DFT results

| Compound | Case | Method | Remark | Result |
|---|---|---|---|---|
| Ru(acac)2/Ru(10-15) | acac: acetylacetonate | r²SCAN+rVV10//rev-vdW-DF2 | the same calculation in rev-vdW-DF2 missed its lab check | formation energy w.r.t. Ru(s) + CH4(g) + H2O(g) + H2(g) 7.58 eV |
| CHC(ads) on Rh(211) | - | rev-vdW-DF2 | this method missed its lab check | reaction energy of formation from gaseous CH4 and gaseous H2 1.49 eV |
| SiH3(ads) on Mo(321) | - | r²SCAN+rVV10//rev-vdW-DF2 | the same calculation in rev-vdW-DF2 missed its lab check | reaction energy of formation from gaseous SiH4 and gaseous H2 -2.74 eV |